Calculated properties

* gas-phase oxygen atom transfer (OAT) reaction of IrH(CO)₃ with N₂O forming IrH(O)(CO)₃ and N₂: r²SCAN-D4 on a saddle from the learned potential OrbMol-v2 (remark: not checked against measurements; DFT didn't confirm this saddle) transition-state electronic energy relative to the separated reactants (singlet path) 179.5 kJ/mol
* one-layer AgInP₂Se₆ sheet adopting the CuInP₂S₆ structure, homogeneous polarization reversal with the lattice held fixed: DFT-LDA (remark: not checked against measurements) switching barrier 1.88 meV per 10-atom cell
* monoclinic HfO₂, (N_O–Sr_Hf) defect complex, charge +2, spin 1/2, on the O site with 3 Hf at a mean 2.08 Å, about C1 symmetry, nucleus: Hf with 7 O at 2.03 to 2.36 Å, 3.24 Å from the atom with the most spin: r²SCAN on HSE06 geometries net spin on the atom (in its Voronoi cell) 0.011 electrons
* NbB₂ [P6/mmm, No. 191], vacancy-assisted Re migration, replacing niobium, with a niobium-site vacancy as its partner: PBEsol on r²SCAN geometries (remark: not checked against measurements) solute-vacancy binding energy (positive if they attract) 0.21 eV
* amorphous indium-zinc oxide (1:2 In:Zn), O atom (bonded to 2 In and 1 Zn; 3.36 Å from the defect) at an O vacancy holding two H (charge 0; as two H on metals; the missing O was bonded to 1 In and 3 Zn; nearest metals Zn at 1.8 Å, In at 1.8 Å, Zn at 2.2 Å, Zn at 2.7 Å and In at 3.2 Å): DFT (r2SCAN) (remark: such values missed their lab check; a learned potential made the glass) quadrupole coupling C_Q of ¹⁷O 4.92 MHz, field-gradient asymmetry η 0.40
* metathesis reaction NiCl₂ + Zn(C₂H₅)₂ → Ni(C₂H₅)Cl + Zn(C₂H₅)Cl in the gas phase: collision-limit rate theory on PW6B95-D3(BJ)//ωB97X-D3(BJ) (remark: not checked against measurements; no saddle was found, and the real rate may be far lower; one step's saddle wasn't found in DFT; needs a change of spin, so may be far slower; the pair may be trapped as a complex) log10 of an upper bound on the rate constant in cm³ molecule⁻¹ s⁻¹ (100 °C, singlet path, high-pressure limit) -9.6, log10 of an upper bound on the rate constant in cm³ molecule⁻¹ s⁻¹ (200 °C, singlet path, high-pressure limit) -9.5, log10 of an upper bound on the rate constant in cm³ molecule⁻¹ s⁻¹ (300 °C, singlet path, high-pressure limit) -9.5, log10 of an upper bound on the rate constant in cm³ molecule⁻¹ s⁻¹ (400 °C, singlet path, high-pressure limit) -9.4
* wz-AlN:Ca,Sn with 25% Ca and 25% Sn as percentages of all cation sites, stress-free, Al₂₄Ca₁₂Sn₁₂N₄₈ SQS supercell, one configuration: hybrid DFT (HSE06) static permittivity perpendicular to c (at fixed strain) 9.96, static permittivity along c (at fixed strain) 11.65
* Si DB (N_3 back-bonds) with added F, Si₃N₄ on polar Al₀.₂₅Ga₀.₇₅N, near-interface, interface 2, Al₀.₂₅Ga₀.₇₅N (0001̄) (N face)/amorphous Si₃N₄, d = 1.0 Å into the Si₃N₄: DFT (r2SCAN) (remark: one site in one model; one charge is only metastable; the glass itself may hold the carrier; a lower structure may be missing; involves a charge at which the stack's own anions bond to each other; the carrier is trapped on other atoms nearby; the same calculation in HSE06 missed its lab check) transition level above valence band of Al0.25Ga0.75N (+2/+1) -0.50 eV
* polar orthorhombic (Pca21) Hf0.5Zr0.5O2 with Pr on 18.8% of the cation sites and compensating vacancies on 4.69% of the O sites, stress-free, one quasi-random Hf13Zr13Pr6O61 cell: r²SCAN+rVV10 (remark: not checked against measurements; the polar phase is strongly distorted) lattice constant a 5.262 Å, lattice constant b 5.155 Å, lattice constant c 5.183 Å
* tetragonal rutile SnO₂, Cd_Sn, charge 0, spin 1, about D2h symmetry, nucleus: Sn with 6 O at 2.06 Å, 3.72 Å from the atom with the most spin, mean of 4 alike: hybrid DFT (HSE06) (remark: the isotropic part lacks core polarization) principal ¹¹⁹Sn hyperfine value (smallest in size) 8.79 MHz, principal ¹¹⁹Sn hyperfine value (middle in size) 9.48 MHz, principal ¹¹⁹Sn hyperfine value (largest in size) 9.59 MHz
* Al(CH₃)₂* + NiCl₂* → Al(CH₃)₂Cl* + NiCl* on NiAl(100) (Al termination): rev-vdW-DF2 (remark: this method puts whole depositions too far uphill) reaction energy (each species adsorbed separately) 0.03 eV
* an O vacancy near the interface of GeO2 on Ge(001), 2.1 Å into the amorphous GeO2 from interface 1, total charge 0, reaction: Ge-Ge + HF → Ge-F + H-Ge: HISS (remark: one path at one site in one model; the reactants have a lower arrangement; not checked against measurements) energy of the initial state relative to the neutral site alone and HF in the gas -0.07 eV
* gaseous SiHF2I, name: difluoroiodosilane: binary-encounter-Bethe (BEB) theory on G0W0 levels//ωB97X-D3(BJ) (remark: this method missed its lab check) peak total electron-impact ionization cross section 9.86 Å²
* luzonite Ga₀.₇₅Al₀.₂₅As, Rh_Ga, ordered alloy: DD-RSH-CAM distance from the Rh atom to its nearest neighbour, As (charge +2) 2.36 Å, displacement of the Rh atom from the lattice site (charge +2) 0.02 Å, distance from the Rh atom to its nearest neighbour, As (charge +1) 2.37 Å, displacement of the Rh atom from the lattice site (charge +1) 0.10 Å, distance from the Rh atom to its nearest neighbour, As (charge 0) 2.41 Å, displacement of the Rh atom from the lattice site (charge 0) 0.01 Å
* the reaction CH3N(C)CH2CN(CH)CH3* → CH3N(C)CH2CNCH3* + CH* on Co(0001): r²SCAN+rVV10//rev-vdW-DF2 (remark: not checked against measurements; its magnetic state may differ from rev-vdW-DF2's) reaction energy (each species adsorbed separately) -0.78 eV
* HfB₂ [P6/mmm, No. 191], O bound to the Hf vacancy, relative to the defect-free crystal, O adjacent to 1 B, H₂O as O source and H₂ as by-product, pure Hf as reservoir for the removed Hf: r²SCAN+rVV10 on rescaled r²SCAN geometries (remark: not checked against measurements) solution energy (without zero-point energy) 7.34 eV, solution energy (with zero-point energy from r2SCAN) 7.14 eV
* amorphous mixed oxide of indium, gallium and zinc in the atomic proportions 2:1:3, In atom (with a share of the trapped electrons; neighbours O at 2.21, 2.22, 2.23, 2.27 and 2.46 Å; nearest metal Ga at 3.02 Å; 5.73 Å from the defect) at an O vacancy holding one H (charge -1; as H on metal; the missing O was bonded to 2 In and 2 Zn; nearest metals Zn at 1.8 Å, Zn at 1.9 Å, In at 2.4 Å, In at 3.1 Å and Zn at 3.5 Å): LAK on r²SCAN geometries (remark: such values missed their lab check, which had only other elements; a learned potential made the glass; the structure isn't a minimum in HSE06; it may ionize in a larger cell; metals trap two of the electrons, and in HSE06 such forms are almost never as stable as charge +1) quadrupole coupling C_Q of ¹¹⁵In 165 MHz, field-gradient asymmetry η 0.17
* interstitial F in amorphous In-Ga-Zn-O with an In:Ga:Zn atomic ratio of 2:2:1, site where it relaxes to a fluoride ion in charge state -1, F coordinated to two In atoms at 2.18 and 2.32 Å, E_F at the CBM, relative to ½F₂: hybrid DFT (HSE06) (remark: a learned potential made the glass; not checked against measurements; one site in one model) formation energy (charge -1) -3.31 eV
* outward H diffusion at the mixed Si/Ti-terminated (131) surface of C54-TiSi₂, axes a < b < c, the most weakly bound atom of an adsorbed layer of 9.5 H atoms/nm² (7 per cell), with the others left on the surface, from its most stable site up to 2.15 Å deep to that on the surface: BEEF-vdW on rescaled rev-vdW-DF2 geometries (remark: not checked against measurements) overall barrier (without zero-point energy) 0.18 eV
* m-ZrO₂, (Cl_O–Ga_Zr) defect complex, charge -1, spin 1/2, on the O site with 3 Zr at a mean 2.09 Å, about C1 symmetry, nucleus: Zr with 7 O at 2.07 to 2.27 Å, 3.18 Å from the atom with the most spin: r²SCAN on HSE06 geometries (remark: hardly checked against measurements for such a metal; this charge is never the stable one; much of the isotropic part may be the PAW potential's error; the isotropic part is numerically unsure by about 3 MHz; the orbital term is left out, and may be large; the isotropic part lacks core polarization; in a test radical the isotropic part was over 25% off the all-electron value) isotropic ⁹¹Zr hyperfine coupling a 27.7 MHz
* individual Os atom on the (100) surface of Rh: RPBE (remark: the same calculation in r2SCAN+rVV10 missed its lab check on metal adatoms) adsorption energy from the free atom (negative if bound) -5.723 eV
* IrO₂ [P4₂/mnm, No. 136], Ag_O: RPBE on r²SCAN geometries (remark: not checked against measurements) solution energy (against bulk Ag and O2) 6.14 eV
* pyridine adsorbed on bare tetragonal SrTiO3(001), TiO2-ended, associative (non-dissociative) adsorption at 0.83 nm⁻²: r²SCAN+rVV10 (remark: the real surface's reconstruction is left out) adsorption energy (negative if bound) -1.40 eV
* yttrium-doped wurtzite AlN (8.33% of cation sites), Al₄₄Y₄N₄₈ SQS (one configuration), (0001) film strained biaxially by +2%, homogeneous +P to -P or reverse switching through the layered hexagonal structure: DFT (r2SCAN) (remark: not checked against measurements) switching barrier 277.2 meV per formula unit, energy of the reversed state relative to the start, with the dopants left in place 0.5 meV per formula unit
* TaN [Fm3̄m, No. 225], self-supporting film (orientation (110), thickness 1.09 nm), number of atomic layers: 7, T: 300 K, transport axis: [001]: DFT (r2SCAN) (remark: not checked against measurements; magnetic here, unlike the bulk, perhaps spuriously) ballistic conductance per width 10.8 G₀/nm, ballistic conductance per cross-sectional area 0.768 ×10¹⁵ S/m², ratio to the bulk's ballistic conductance per area 0.517, ratio to the bulk's conductivity (at the same constant relaxation time) 0.271, share of the ballistic conductance in the majority spin channel 49 %
* pre-abstraction complex for Ti(CH₃)Cl₃ + CH₃ → Ti(CH₃)Cl₂ + CH₃Cl (gas phase), in the doublet electronic state: PW6B95-D3(BJ)//ωB97X-D3(BJ) (remark: not checked against measurements) enthalpy at 298 K relative to the separated reactants -11.8 kJ/mol
* shorted MIM capacitor with a wurtzite Zn₀.₆₇Mg₀.₃₃O(0001) dielectric and Rh(111) electrodes, 8 cation planes thick, ordered alloy with zigzag chains of the minority cation, fcc Rh strained to the film, abrupt single-domain model, at the interface the polarization points toward: r²SCAN+rVV10 (remark: not checked against measurements) distance from the film's outermost cations to the electrode's first plane 2.43 Å, buckling of the electrode's first plane 0.10 Å, Bader charge of the nearer half of the electrode -2.43 e/nm², mean Bader charge of the film's outermost O -1.39 e, greatest height of the film's O beyond its outermost cations -0.66 Å
* Ti₂AlN [P6₃/mmc, No. 194], Pd interstitial migration: DFT (r2SCAN) (remark: not checked against measurements) migration barrier (within the (001) plane) 0.37 eV, upper bound on the migration barrier (in all three dimensions) 9.35 eV, solution energy at the highest saddle (against bulk Pd) 1.10 eV
* α-cristobalite SiO₂(101) slab terminated by 4.9 single Si–OH groups per nm² of surface, etch step (*O)SiF3 + ClF3(g) → *OClF2 + SiF4(g) (ClF3 breaking the last Si-O back bond; once the site has reacted with 2 HF), supercell cross-section 1.63 nm²: rev-vdW-DF2//r²SCAN+rVV10 (remark: r2SCAN+rVV10 missed its lab check on barriers; a higher saddle may lie on the way; a lower path may exist; the saddle covers only a later part of the step) activation barrier (from the adsorbed state) 0.76 eV, transition-state energy (relative to the separated reactants) 0.26 eV, overall barrier (largest rise from any state to a later one, desorption included) 0.76 eV
* diffusion of the pair of substitutional P and a vacancy on Si sites along the (114)[1-10] symmetric tilt grain boundary in C11b MoSi2: RPBE (remark: not checked against measurements) migration barrier (along [1-10]) 1.59 eV, migration barrier (along [22-1]) 2.62 eV, migration barrier in the easiest direction minus the bulk's 0.82 eV, migration barrier in the easiest direction minus the bulk's, plus the segregation energy -1.09 eV
* GaAs, Hf_Ga, charge 0, spin 1/2, about D2 symmetry, nucleus: Hf with 4 As at 2.58 to 2.59 Å, part of the defect and with the most spin: r²SCAN on HSE06 geometries (remark: another electronic state than HSE06's) net spin on the atom (in its Voronoi cell) 0.603 electrons
* gaseous SnOCl2, name: dichlorooxotin: binary-encounter-Bethe (BEB) theory on G0W0 levels//ωB97X-D3(BJ) (remark: not checked against measurements) electron energy at the peak of the ionization cross section 71 eV